As2B3P (Imm2, orthorhombic) (+1.6% biaxial strain parallel to (100)) was studied in PET-MAD-S 1.6 (machine-learned potential), where its minimum optical phonon frequency ω_min at the Γ point (imaginary modes negative) equals 183.1 cm^-1.

Within PET-OMat-S (machine-learned potential), intermetallic IrRhNiAl3 (P4mm, tetragonal) is found to have a minimum optical phonon frequency ω_min at the Γ point (imaginary modes negative) of 99.31 cm^-1.

Within DFT (PBE), SnGe4 (tin germanide) (R3m, rhombohedral) is found to have a minimum optical phonon frequency ω_min at the Γ point (imaginary modes negative) of 34.84 cm^-1.

ZnSnN2 (P3m1) was studied in PET-OMat-S (machine-learned potential), where its minimum optical phonon frequency ω_min at the Γ point (imaginary modes negative) equals 95.11 cm^-1.

hexagonal-diamond Ge (P63/mmc, hexagonal) (uniaxial [11-20] strain of +2.4%, laterally clamped) was studied in DFT (PBE), where its minimum optical phonon frequency ω_min at the Γ point (imaginary modes negative) equals 52.00 cm^-1.

HfZr2Nb2N5 (hafnium zirconium niobium nitride) (R3m, rhombohedral) was studied in DFT (PBE), where its minimum optical phonon frequency ω_min at the Γ point (imaginary modes negative) equals 92.81 cm^-1.

rutile-type F2Mn ((001) biaxial strain, ε∥ = +3.6%, ε⊥ = 0) was studied in DFT (PBEsol) (remark: not the ground state; doubtful), where its minimum optical phonon frequency ω_min at the Γ point (imaginary modes negative) equals 86.28 cm^-1.

Within MACE-MPA-0 (machine-learned potential), Hf3V2N5 (hafnium vanadium nitride) (R-3m, rhombohedral) is found to have a minimum optical phonon frequency ω_min at the Γ point (imaginary modes negative) of 66.14 cm^-1.

Within MACE-MPA-0 (machine-learned potential), In2GaAlSe6 (R3) is found to have a minimum optical phonon frequency ω_min at the Γ point (imaginary modes negative) of 31.58 cm^-1.

LaBiAl2O6 (lanthanum bismuth aluminum oxide) (P-3m1, trigonal) was studied in DFT (PBE), where its minimum optical phonon frequency ω_min at the Γ point (imaginary modes negative) equals 63.87 cm^-1.

A 2D form of MoReS4 (molybdenum rhenium sulfide) (biaxial in-plane strain ε = +1%) was studied in PET-OMAD-S (machine-learned potential), where its minimum optical phonon frequency ω_min at the Γ point (imaginary modes negative) equals 103.3 cm^-1.

Within CHGNet 0.3.0+D3(BJ) (machine-learned potential), cubic GaSb (-3% biaxial strain parallel to (111)) is found to have a minimum optical phonon frequency ω_min at the Γ point (imaginary modes negative) of 133.9 cm^-1.